- NZP-type RbTi2(PO4)3, at 600 K: r2SCAN κL 1.6 W/(m K), isotopically pure κph 1.6 W/(m K), lattice thermal conductivity including grain-boundary scattering (100 nm grains) 1.5 W/(m K), phonon thermal diffusivity 0.58 mm²/s, CV 2.72 MJ/(m³ K), heat-capacity-weighted relative anharmonic linewidth (% of phonon frequency) 7.8
- KSbClF3 in Pbca: r2SCAN K-projected ⟨ωph⟩ 116 cm^-1, Sb-projected ⟨ωph⟩ 144 cm^-1, Cl-projected ⟨ωph⟩ 120 cm^-1, F-projected ⟨ωph⟩ 278 cm^-1
- benitoite-type KMgP3O9: r2SCAN (remark: signs depend on the cell's orientation) Pockels tensor component r22 0.19 pm/V
- BaTaNbS6 in P3, No. 143: r²SCAN and r²SCAN+rVV10 (remark: signs depend on the cell's orientation) lattice contribution to the linear electro-optic coefficient r33 10.7 pm/V, lattice contribution to the linear electro-optic coefficient r11 -4.50 pm/V, lattice contribution to the linear electro-optic coefficient r51 -0.31 pm/V, lattice contribution to the linear electro-optic coefficient r13 -1.44 pm/V, lattice contribution to the linear electro-optic coefficient r22 -0.78 pm/V, lattice contribution to the linear electro-optic coefficient r41 -0.17 pm/V
- Mn2HfSe6 in C2/m, at 300 K: r²SCAN+rVV10 wavenumber below which modes carry 50% of the heat in a polycrystal with 100 nm grains 53 cm^-1, wavenumber below which modes carry 90% of the heat in a polycrystal with 100 nm grains 117 cm^-1
- Ca3IrO6 in P21/c, No. 14: r²SCAN and PBEsol+U ε∞ 7.37, ionic dielectric constant ε_ion 13.0, refractive index (RI) 2.72, n_max − n_min 0.208, sub-gap reflectivity R 0.213, αe 20.7 Å³ per formula unit
- Rb5(HF2)F4·2H2O in Pccn, No. 56: r2SCAN average on-site force constant of Rb 42 N/m, average on-site force constant of O 491 N/m, average on-site force constant of H 207 N/m, average on-site force constant of F 71 N/m
- Cu2ZnGeTe2S2 in Fmm2, at 300 K: r2SCAN frequency at 50% cumulative lattice thermal conductivity 37 cm^-1, frequency at 90% cumulative lattice thermal conductivity 63 cm^-1
- AgPS2 in R-3, at 300 K: r2SCAN heat-carrier mean free path (median) 49 nm, median speed of heat-carrying phonons 1.8 km s⁻¹, median relaxation time τ of the heat carriers 20 ps
- HgZnSe2 in Pmn21: r2SCAN temperature coefficient of the valence band edge at 300 K (fixed lattice) 0.01 meV/K, zero-point renormalization of the valence band maximum at fixed lattice parameters 23 meV, fixed-lattice ΔE_VBM(300 K) 17 meV
- wurtzite GaP in P63mc, No. 186: r2SCAN single-axis rms displacement u_rms (Ga, 298 K) 0.082 Å, single-axis rms displacement u_rms (P, 298 K) 0.077 Å
- SrYCuS3 in P21/m, at 300 K: r2SCAN heat-carrier mean free path (median) 27 nm, median speed of heat-carrying phonons 2.5 km s⁻¹, median relaxation time τ of the heat carriers 10 ps
- Ca2CuZn2As3 in P63/mmc, No. 194: r2SCAN ε∞ 11.4, ionic dielectric constant ε_ion 7.66, refractive index (RI) 3.38, n_max − n_min 0.253, sub-gap reflectivity R 0.296, αe 30.3 Å³ per formula unit
- Ca2AlMoO6 in P21/c, No. 14: r²SCAN+U single-axis rms displacement u_rms (Ca, 0 K) 0.048 Å, single-axis rms displacement u_rms (Al, 0 K) 0.043 Å, single-axis rms displacement u_rms (Mo, 0 K) 0.030 Å, single-axis rms displacement u_rms (O, 0 K) 0.055 Å
- Ca4Ir6O19 in I23: r2SCAN heat of formation -1.5 eV/atom
- MgCoCr4O8 in F-43m, No. 216, at 300 K: r²SCAN+U wavenumber below which modes carry 50% of the heat in a polycrystal with 100 nm grains 119 cm^-1, wavenumber below which modes carry 90% of the heat in a polycrystal with 100 nm grains 289 cm^-1